Computed values

defect chalcopyrite mercury thiogallate by r2SCAN+rVV10 -> density 4.96 g/cm3, E_compound − E_competing phases -26 meV/atom, E_coh per atom 3.41 eV atom⁻¹ [measured: density = 5 g/cm³ (defect chalcopyrite)]
Ag2MgSiSe3S in Pc by r²SCAN -> enthalpy of formation -0.67 eV atom⁻¹
xenotime yttrium orthophosphate in #141 by diffusion Monte Carlo on cohesion (with LDA's fixed nodes, against r2SCAN) -> ΔE_coh (DMC − DFT) 0.09 eV atom⁻¹
trigonal AlIr₂O₆(11-21) surface in #150 by r²SCAN -> γ_surf 1.78 J m⁻²
orthorhombic As₂Se₅ (arsenic pentaselenide) in #43 by r2SCAN+rVV10, harmonic -> min ω_opt(Γ) (r2SCAN, < 0 if imaginary) 27 cm^-1, ω_max(Γ) (r2SCAN, no LO-TO splitting) 299 cm^-1, lowest phonon frequency at cell-doubling wave vectors from r2SCAN (negative values denote imaginary modes) 4 cm^-1, r2SCAN most negative phonon frequency (0 if no imaginary modes) -9 cm^-1, maximum phonon frequency (r2SCAN) 301 cm^-1
tetragonal potassium azide by r²SCAN -> density 2.06 g/cm3, E_compound − E_competing phases -30 meV/atom, E_coh per atom 4.00 eV atom⁻¹ [measured: density = 2.038 g/cm³]
cubic Y₃Ni₆In₂ in #229 by r²SCAN -> atomic volume 17.2 A^3/atom
rhombohedral Ba₂NBr in #166 by diffusion Monte Carlo on cohesion (with LDA's fixed nodes, against r2SCAN) -> ΔE_coh (DMC − DFT) 0.02 eV atom⁻¹